First-principles data

Task: estimate the r2SCAN result for O vacancy with 2 added H atoms near the amorphous ZrO2/amorphous SiO2 interface (depth in a-ZrO2 = 1.2 Å, relative to interface 1) (remark: one site in one model; not checked against measurements).
Answer: binding energy (positive if bound) relative to 2 separate atoms of interstitial H 4.6 Å into the amorphous ZrO2, Fermi level at the CBM of amorphous ZrO2 0.33 eV